Computed values

- monoclinic HfO$_2$, O-site N next to O-site N, q = +2, 3-coordinate O site, point group C1: PBEsol at r²SCAN's lattice (remark: the ground state's spin is unsure) N-N bond distance at the defect site 1.269 Å